Computed values

- Fe (Fm-3m), (110) surface, 9.6 Å film: GGA-PBEsol (remark: doubtful) surface energy 3.61 J/m² [expt.: Fe (Im-3m): mean surface energy = 2 J/m²]
- ordered Al0.75In0.25As (P-43m, cubic): r²SCAN (remark: doubtful: it includes the strain energy of another functional's geometry) energy of mixing from InAs and AlAs in the F-43m structure 10.53 meV/atom